According to r2SCAN+rVV10, K2LiCoH6 (space group R-3m) has a shear modulus of 23 GPa and a Young's modulus of 54 GPa.